Q: What does DFT (r2SCAN) give for NiCoAs (010) in Pnma (5.2 Å film)?
A: The E_vac − EF is 4.65 eV.

Task: estimate the MVS result for the (110) surface of MgAu2Sn in Fm-3m (9.5 Å film).
Answer: E_vac − EF 4.32 eV

Q: What does DFT-PBEsol give for the (101) surface of Sc6C2Bi3 in I4/mmm (4.3 Å film)?
A: The E_vac − EF is 3.10 eV.

Q: What does hybrid DFT (HSE06) give for Pd3Pt5 (110) in P4/mmm (3.9 Å film)?
A: The E_vac − EF is 5.58 eV.

Task: estimate the DFT-PBEsol result for the (100) surface of SnSeTe in C2/m (11.6 Å film).
Answer: E_vac − EF 5.15 eV

Q: What does vdW-DF3-opt2 give for the (10-10) surface of Ti3Cu4Si2 in P-62m (20.9 Å film)?
A: The E_vac − EF is 3.93 eV.

Task: estimate the r2SCAN+D3(BJ)-ATM result for Cu4Ag (001) in C2/m (8.2 Å film).
Answer: E_vac − EF 4.34 eV

Q: What does DFT-PBEsol give for Ir2USi2 (100) in P4/nmm (8.1 Å film) (remark: not the ground state)?
A: The E_vac − EF is 4.47 eV.